Computed values

formula; symmetry; system; theory; remark; e²qQ/h of ²⁷Al [MHz]; local spin population from Voronoi analysis [electrons]
wurtzite AlN; P63mc; Mg on Al's site next to Zn on Al's site, charge +1, spin 3/2, about C1 symmetry, nucleus: Al with 4 N at 1.87 to 1.91 Å, 1.91 Å from the atom with the most spin; r2SCAN on HSE06 geometries; the ground state is unsure; 4.70; -0.003
alpha-Al₂O₃; -; Mn(Al), charge +1, spin 3/2, about C3 symmetry, nucleus: Al with 6 O at 1.84 to 1.99 Å, 2.82 Å from the atom with the most spin, mean of 3 alike; r2SCAN on HSE06 geometries; -; -1.97; 0.003